Pt<sub>9</sub>Ag<sub>3</sub>B<sub>5</sub> (space group P-62m, no. 189) by r2SCAN meta-GGA → R(450 nm) 49 %, R(550 nm) 55 %, R(633 nm) 56 %, R(650 nm) 56 %
B2 YSb by r2SCAN+rVV10 → R(450 nm) 43 %, R(550 nm) 39 %, R(633 nm) 34 %, R(650 nm) 32 %
PrNi<sub>2</sub>Sb<sub>2</sub> (space group I4/mmm, no. 139) by r2SCAN meta-GGA → R(450 nm) 41 %, R(550 nm) 48 %, R(633 nm) 52 %, R(650 nm) 52 %
FeNi<sub>2</sub>PtN (space group P4/mmm, no. 123) by r2SCAN meta-GGA → R(450 nm) 50 %, R(550 nm) 54 %, R(633 nm) 54 %, R(650 nm) 55 %
Zr<sub>3</sub>Pd<sub>12</sub>Al (space group P4/mmm, no. 123) by r2SCAN meta-GGA → R(450 nm) 65 %, R(550 nm) 64 %, R(633 nm) 61 %, R(650 nm) 60 %
TmCuSb<sub>2</sub> (space group P4/nmm, no. 129) by r2SCAN meta-GGA → R(450 nm) 48 %, R(550 nm) 48 %, R(633 nm) 49 %, R(650 nm) 49 %
Sc<sub>5</sub>Si<sub>3</sub> (space group P6<sub>3</sub>/mcm, no. 193) by r2SCAN meta-GGA → R(450 nm) 47 %, R(550 nm) 54 %, R(633 nm) 51 %, R(650 nm) 51 %
BaZn<sub>3</sub>P<sub>3</sub> (space group Pm-3n, no. 223) by r2SCAN meta-GGA → R(450 nm) 33 %, R(550 nm) 25 %, R(633 nm) 20 %, R(650 nm) 18 %
TbAuSn (space group P6<sub>3</sub>mc, no. 186) by r2SCAN meta-GGA → R(450 nm) 57 %, R(550 nm) 57 %, R(633 nm) 56 %, R(650 nm) 56 %
C14 Laves phase DyMg2 (space group P63/mmc) by r2SCAN meta-GGA → R(450 nm) 54 %, R(550 nm) 47 %, R(633 nm) 52 %, R(650 nm) 54 %
Ti<sub>4</sub>Ta<sub>2</sub>Si<sub>3</sub>C<sub>3</sub> (space group C2/c, no. 15) by r2SCAN meta-GGA → R(450 nm) 45 %, R(550 nm) 46 %, R(633 nm) 48 %, R(650 nm) 48 %
V<sub>3</sub>W<sub>4</sub>Cr (space group P4/mmm, no. 123) by r2SCAN meta-GGA → R(450 nm) 55 %, R(550 nm) 57 %, R(633 nm) 57 %, R(650 nm) 57 %
Ba<sub>3</sub>Ir<sub>4</sub>Sn<sub>4</sub> (space group I-43m, no. 217) by r2SCAN meta-GGA → R(450 nm) 43 %, R(550 nm) 41 %, R(633 nm) 48 %, R(650 nm) 47 %
PtBi<sub>3</sub> (space group P2<sub>1</sub>/m, no. 11) by r2SCAN+rVV10 → R(450 nm) 58 %, R(550 nm) 62 %, R(633 nm) 65 %, R(650 nm) 66 %
Nb<sub>2</sub>VFe<sub>3</sub> (space group P6<sub>3</sub>/mmc, no. 194) by r2SCAN meta-GGA → R(450 nm) 55 %, R(550 nm) 61 %, R(633 nm) 62 %, R(650 nm) 62 %
Y3ScGe2C (space group Immm) by r2SCAN meta-GGA → R(450 nm) 42 %, R(550 nm) 48 %, R(633 nm) 48 %, R(650 nm) 47 %
Cu<sub>2</sub>ZrSb<sub>2</sub>O<sub>4</sub>Se<sub>2</sub> (space group I4/mmm, no. 139) by r2SCAN meta-GGA → R(450 nm) 33 %, R(550 nm) 36 %, R(633 nm) 39 %, R(650 nm) 39 %
SrCa<sub>2</sub>LaIn<sub>4</sub> (space group R-3m, no. 166) by r2SCAN meta-GGA → R(450 nm) 63 %, R(550 nm) 62 %, R(633 nm) 59 %, R(650 nm) 59 %
SrPd<sub>5</sub>Si<sub>2</sub> (space group Immm, no. 71) by r2SCAN meta-GGA → R(450 nm) 52 %, R(550 nm) 56 %, R(633 nm) 57 %, R(650 nm) 57 %
CoNi9Zn2 (space group P4/mmm) by r2SCAN meta-GGA → R(450 nm) 63 %, R(550 nm) 69 %, R(633 nm) 69 %, R(650 nm) 69 %
BaAuSb<sub>2</sub> (space group Cmcm, no. 63) by r2SCAN+rVV10 → R(450 nm) 42 %, R(550 nm) 43 %, R(633 nm) 44 %, R(650 nm) 44 %
Hf<sub>8</sub>Pd<sub>3</sub>Cu (space group P4/mmm, no. 123) by r2SCAN meta-GGA → R(450 nm) 54 %, R(550 nm) 53 %, R(633 nm) 59 %, R(650 nm) 58 %
Ca6Pd5 (space group Immm) by r2SCAN meta-GGA → R(450 nm) 47 %, R(550 nm) 64 %, R(633 nm) 70 %, R(650 nm) 71 %
Y3AgGa12 (space group P4/mmm) by r2SCAN meta-GGA → R(450 nm) 71 %, R(550 nm) 73 %, R(633 nm) 72 %, R(650 nm) 72 %
Y2Pd2Pb (space group P4/mbm) by r2SCAN meta-GGA → R(450 nm) 52 %, R(550 nm) 49 %, R(633 nm) 50 %, R(650 nm) 50 %
Sc<sub>6</sub>Se<sub>5</sub> (space group C2/m, no. 12) by r2SCAN meta-GGA → R(450 nm) 35 %, R(550 nm) 53 %, R(633 nm) 60 %, R(650 nm) 63 %
La<sub>3</sub>Ru<sub>2</sub>In<sub>3</sub> (space group C2/m, no. 12) by r2SCAN meta-GGA → R(450 nm) 47 %, R(550 nm) 54 %, R(633 nm) 53 %, R(650 nm) 53 %
Na4Si23 (space group Pm-3n) by r2SCAN meta-GGA → R(450 nm) 41 %, R(550 nm) 35 %, R(633 nm) 27 %, R(650 nm) 26 %
La<sub>2</sub>IrGa<sub>3</sub> (space group Fmmm, no. 69) by r2SCAN meta-GGA → R(450 nm) 45 %, R(550 nm) 40 %, R(633 nm) 50 %, R(650 nm) 52 %
BaCaZn (space group P4/nmm) by r2SCAN+rVV10 → R(450 nm) 52 %, R(550 nm) 66 %, R(633 nm) 68 %, R(650 nm) 68 %
Y2Ir3CuAl4 (space group P-4m2) by r2SCAN meta-GGA → R(450 nm) 53 %, R(550 nm) 52 %, R(633 nm) 59 %, R(650 nm) 60 %
Y2PtSe (space group R-3m) by r2SCAN meta-GGA → R(450 nm) 21 %, R(550 nm) 24 %, R(633 nm) 38 %, R(650 nm) 40 %